F-terminated m-HfO2(-111) (18.3 F nm⁻²), surface Hf atom (bonded to 5 F and 2 O, and to Cl of the adsorbate; 1.0 Å below the adsorbate-free surface's top heavy atom) beside intact adsorbed TaCl5, coverage 0.76 × 10¹⁴ cm⁻² by PBEsol ΔSCF on r²SCAN+rVV10 geometries (remark: its lab check passed, but had no case like this; the surface is metastable, as it has a lower form; partly dissociated, with a bond stretched by over 18%; its calibration, in a metal, may not carry over; a bond of the surface opens; less sure, as electrons probably drifted into a level that the hole pulls down; less sure for a transition metal in a compound) -> core-level Hf 4f7/2 binding energy (from the vacuum level of the adsorbate-free surface, calibrated to one measured line) 25.10 eV